r2SCAN predicts that Mn substituting for Cr in VCr4Al in F-43m (1 in 16) has a density of electronic states g(E) within roughly 0.4 eV on either side of the Fermi level of 0.541 states/eV per atom.
WC predicts that hexagonal ZrCu$_{5}$ in P6/mmm, hexagonal has a density of electronic states g(E) within roughly 0.4 eV on either side of the Fermi level of 0.700 states/eV per atom.
rev-vdW-DF2 predicts that Mo substituting for Ta (site 2 of 2) in TaIr in Pmma (1 in 12) has a density of electronic states g(E) within roughly 0.4 eV on either side of the Fermi level of 0.743 states/eV per atom.
r2SCAN gives tetragonal Mg$_{4}$IrCu in I422, tetragonal a density of electronic states g(E) within roughly 0.4 eV on either side of the Fermi level of 0.264 states/eV per atom.